Task: estimate the LDA result for Ca$_{3}$MgC$_{4}$N$_{8}$ (R$\bar{3}$m).
Answer: m$_{e}$* 0.59 mₑ

Task: estimate the r²SCAN+rVV10 result for C4H3OsO4P (Cc) (on the lattice of C4H3FeO4P).
Answer: m$_{e}$* 2.70 mₑ

Q: What does r²SCAN+D3(BJ) give for C6H4BrNO3 (P21/c) (at 1 GPa) (remark: doubtful)?
A: The m$_{e}$* is 1.99 mₑ.

Q: What does mBEEF give for hexagonal CuAgK2Te2 (P-6m2, no. 187)?
A: The m$_{e}$* is 0.11 mₑ.

Q: What does GGA-PBEsol give for ordered Mg$_{0.5}$Zn$_{0.5}$Te (Pm)?
A: The m$_{e}$* is 0.13 mₑ.

Q: What does r²SCAN give for Zn6Hg2S6TeSe (Imm2) (+1.6% biaxial strain in the (001) plane, other dimensions held)?
A: The m$_{e}$* is 0.13 mₑ.

Task: estimate the r²SCAN result for BeCdHgS$_{3}$ (Cm).
Answer: m$_{e}$* 0.19 mₑ

Task: estimate the GGA-PBEsol result for Cs$_{6}$TeSO$_{8}$F$_{2}$ (F$\bar{4}$3m) ((111) biaxial strain, ε$_{∥}$ = +3%, ε$_{⊥}$ = 0).
Answer: m$_{e}$* 0.90 mₑ

Q: What does LDA+U give for CaHfN$_{2}$O$_{8}$ (P$\bar{3}$) (remark: doubtful)?
A: The m$_{e}$* is 3.99 mₑ.

Q: What does GGA-PBEsol give for Ca$_{3}$Sc$_{3}$Si$_{2}$TaO$_{14}$ (P321) (remark: doubtful)?
A: The m$_{e}$* is 5.05 mₑ.

Task: estimate the GGA-PBEsol result for ordered Sr$_{2}$Sn$_{0.75}$Ge$_{0.25}$P$_{2}$ (P1).
Answer: m$_{e}$* 0.59 mₑ

Q: What does GGA-PBEsol give for Pb7S2Se2Te3 (R-3m)?
A: The m$_{e}$* is 0.12 mₑ.

Q: What does HSE06+D3(BJ) give for C$_{8}$H$_{7}$BrO$_{2}$ (P$\bar{1}$) (under 4 GPa) (remark: doubtful: the cell isn't fully relaxed)?
A: The m$_{e}$* is 5.43 mₑ.

Task: estimate the r²SCAN+rVV10 result for ordered W$_{0.5}$Mo$_{0.5}$Se$_{0.75}$Te$_{1.25}$ (P3m1) (remark: doubtful).
Answer: m$_{e}$* 0.83 mₑ

Task: estimate the GGA-PBEsol result for ordered Sc$_{0.5}$In$_{0.5}$N (R$\bar{3}$m).
Answer: m$_{e}$* 0.69 mₑ

Q: What does PBEsol+U+D3(BJ) give for KAu$_{2}$AsO$_{4}$ (I222) (remark: doubtful: the gap is so narrow that the bands may be inverted)?
A: The m$_{e}$* is 0.49 mₑ.